Computed values

Task: estimate the r²SCAN result for interstitial cobalt (Co<sub>i</sub>) diffusion in polar orthorhombic HfO<sub>2</sub> (charge state 0, unpaired electrons: 1) (remark: this method missed its lab check).
Answer: activation energy for migration along [0 0 1] 1.56 eV

Q: What does HSE give for interstitial phosphorus (P<sub>i</sub>) diffusion in corundum Al<sub>2</sub>O<sub>3</sub> in R-3c (charge state -1)?
A: The migration barrier for 3D diffusion is 1.16 eV.

Task: estimate the CCSD(T) embedded in RPA+ result for interstitial boron (B<sub>i</sub>) diffusion in rhombohedral TaLiO<sub>3</sub> (charge state +3) (remark: this method missed its lab check).
Answer: activation energy for migration along [1 2 -1] 1.22 eV

Task: estimate the HSE result for interstitial oxygen (O<sub>i</sub>) diffusion in hexagonal BN (charge state -2) (remark: this method missed its lab check).
Answer: (0 0 1) in-plane migration barrier 0.34 eV

Task: estimate the RPA+ on HSE06's orbitals result for interstitial antimony (Sb<sub>i</sub>) diffusion in bixbyite In<sub>2</sub>O<sub>3</sub> (charge state +3) (remark: In r2SCAN a form with the displaced host atom further from the guest, or the host further rearranged, lies up to 0.4 eV below the lowest compact form; this method missed its lab check).
Answer: activation energy for 3D migration 1.33 eV

Q: What does r²SCAN give for interstitial lanthanum (La<sub>i</sub>) diffusion in garnet Al<sub>5</sub>Y<sub>3</sub>O<sub>12</sub> in Ia-3d (charge state +3) (remark: r2SCAN's barrier changed by -0.34 eV from the smaller supercell to the larger, so it may not be converged in the cell's size; In r2SCAN a form with the displaced host atom further from the guest, or the host further rearranged, lies up to 0.4 eV below the lowest compact form)?
A: The migration barrier for 3D diffusion is 1.79 eV.

Task: estimate the r²SCAN result for interstitial copper (Cu<sub>i</sub>) diffusion in anatase TiO<sub>2</sub> in I4<sub>1</sub>/amd (charge state +2, unpaired electrons: 1).
Answer: migration barrier for 3D diffusion 0.91 eV

Task: estimate the r²SCAN result for migration of the P<sub>As</sub>–V<sub>As</sub> pair in zincblende BAs in F-43m (charge state -1, unpaired electrons: 2) (remark: In r2SCAN the search met a form with two or more host atoms on other elements' sites, 4.1 eV under the path's top).
Answer: migration barrier for 3D diffusion 6.34 eV and highest saddle-point energy for solute jumps 6.34 eV

Q: What does r²SCAN give for interstitial tantalum (Ta<sub>i</sub>) diffusion in 4H-SiC in P6<sub>3</sub>mc (charge state 0, unpaired electrons: 1)?
A: The energy barrier for migration within the (0 0 1) plane is 1.97 eV and the upper bound for the barrier height of long-range 3-D migration is 3.14 eV.

Q: What does HSE give for interstitial nickel (Ni<sub>i</sub>) diffusion in bixbyite Y<sub>2</sub>O<sub>3</sub> (charge state 0) (remark: this method missed its lab check)?
A: The activation energy for 3D migration is 1.59 eV.

Task: estimate the RPA+ on r2SCAN's orbitals result for As migration by the interstitial mechanism in SiO2 (α-quartz, charge +1) (remark: This record's closed shell isn't the defect's lowest state; In HSE06 the form with 2 unpaired electrons is 0.06 eV lower, and its own barrier is 0.20 eV; The lowest form's or the saddle's largest moves, in the smaller cell and then in HSE06, add up to over 0.8 Å, so HSE06's value is less sure; this method missed its lab check).
Answer: activation energy for migration along [0 0 1] 0.33 eV

Q: What does HSE give for interstitial oxygen (O<sub>i</sub>) diffusion in diamond-cubic Ge in Fd-3m (charge state 0) (remark: At the highest saddle the closed shell isn't the lowest electronic state)?
A: The migration barrier for 3D diffusion is 2.25 eV.

Task: estimate the HSE result for interstitial sodium (Na<sub>i</sub>) diffusion in fluorite-type CaF<sub>2</sub> in Fm-3m (charge state +1).
Answer: migration barrier for 3D diffusion 2.49 eV

Task: estimate the RPA+ on r2SCAN's orbitals result for migration of the Sc<sub>Al</sub>–V<sub>Al</sub> pair in wurtzite AlN (charge state -3) (remark: this method missed its lab check).
Answer: (0 0 1) in-plane migration barrier 2.46 eV

Task: estimate the HSE result for migration of the Sn<sub>Sc</sub>–V<sub>Sc</sub> pair in bixbyite Sc<sub>2</sub>O<sub>3</sub> (charge state -2) (remark: r2SCAN's value in the smaller cell, where this and the later corrections are taken, differs from the larger cell's by 0.20 eV; this method missed its lab check).
Answer: activation energy for 3D migration 2.85 eV

Task: estimate the HSE result for interstitial beryllium (Be<sub>i</sub>) diffusion in ordered ferroelectric ZrHfO<sub>4</sub> in Pc (charge state +2).
Answer: migration barrier E<sub>m</sub> in the [1 0 0] direction 0.91 eV